Computed values

Sn-doped Mo(111) (one substitutional dopant, site 0.7 Å below the surface)
functional: RPBE on rescaled rev-vdW-DF2 geometries
remark: the same calculation in rev-vdW-DF2 missed its lab check on pure metals
substitution energy (Sn taken from solid α-Sn, Mo returned to solid Mo): -0.43 eV
segregation energy (from the like site 5.2 Å deep, negative if this site is favored): -1.62 eV